Simulation summary

ordered CdPtSi0.25Ge0.75 (Pm) by r2SCAN -> electronic DOS in a window of about ±0.4 eV centered on the Fermi energy 0.305 states/eV per atom, formation energy referenced to the Pnma phases of CdPtSi and CdPtGe -1.955 meV/atom
CoAu2Cu3Sn6 (P3m1) by PBEsol -> electronic DOS in a window of about ±0.4 eV centered on the Fermi energy 0.435 states/eV per atom
Zr8C5N3 (R-3m) by rMS-RPBEl -> electronic DOS in a window of about ±0.4 eV centered on the Fermi energy 0.233 states/eV per atom
Co2Cu5Al5 (P3m1) by LDA -> electronic DOS in a window of about ±0.4 eV centered on the Fermi energy 0.569 states/eV per atom, spin polarization near E_F -16.10 %, largest single-site spin moment (m_max) 0.706 Bohr magnetons
Y8SnSb3Te4 (R-3m), neutral antisite tellurium on the antimony sublattice, 32-atom cell by HSE06 -> electronic DOS in a window of about ±0.4 eV centered on the Fermi energy 0.332 states/eV per atom
Pt5Al (P4/mmm) by PBEsol -> electronic DOS in a window of about ±0.4 eV centered on the Fermi energy 0.987 states/eV per atom
Sr2Pt3AgSn4 (P-4m2), neutral strontium vacancy, 30-atom cell by HSE06 -> electronic DOS in a window of about ±0.4 eV centered on the Fermi energy 0.401 states/eV per atom
FePdP (P4/nmm), antimony atom occupying a phosphorus lattice site, 1 in 8 by HSE06 (remark: doubtful: the cells may be in different spin or electronic states, so their differences needn't come from the stated change) -> electronic DOS in a window of about ±0.4 eV centered on the Fermi energy 0.352 states/eV per atom
L10 MnNi by LDA -> electronic DOS in a window of about ±0.4 eV centered on the Fermi energy 0.987 states/eV per atom, spin polarization near E_F -24.03 %, largest single-site spin moment (m_max) 3.213 Bohr magnetons, MCA energy (positive for easy-axis anisotropy) -0.003 meV/atom, magnetocrystalline anisotropy energy per unit volume (positive values favor an easy axis) -0.045 MJ/m³, atomic orbital magnetic moment (most magnetic element) 0.028 Bohr magnetons
La3Y3ScSe8 (R-3m), neutral lanthanum vacancy, 30-atom cell by HSE06 -> electronic DOS in a window of about ±0.4 eV centered on the Fermi energy 0.325 states/eV per atom
MgW2O6 (Pmn21) by PBEsol -> electronic DOS in a window of about ±0.4 eV centered on the Fermi energy 0.329 states/eV per atom
LiYbCu2P2 (P-3m1) by HSE06 -> electronic DOS in a window of about ±0.4 eV centered on the Fermi energy 0.380 states/eV per atom
Sr2Au6AgZn (C2/m) by PBEsol -> electronic DOS in a window of about ±0.4 eV centered on the Fermi energy 0.360 states/eV per atom
Cr2InSe4 (I41/amd), cadmium atom occupying an indium lattice site, 1 in 4 by HISS -> electronic DOS in a window of about ±0.4 eV centered on the Fermi energy 0.104 states/eV per atom, spin polarization near E_F 92.42 %, M_tot per cell 26.96 Bohr magnetons, largest single-site spin moment (m_max) 3.618 Bohr magnetons
Ta5Mo2 (R-3m), zirconium atom occupying a tantalum lattice site (next to 4 Mo and 10 Ta), 5% Zr by r²SCAN+SOC -> electronic DOS in a window of about ±0.4 eV centered on the Fermi energy 0.915 states/eV per atom
ordered Sr0.5Ca0.5RuO3 (Amm2), phosphorus atom occupying an oxygen lattice site (site 2 of 4), 1 in 18 by r²SCAN+rVV10 -> electronic DOS in a window of about ±0.4 eV centered on the Fermi energy 0.626 states/eV per atom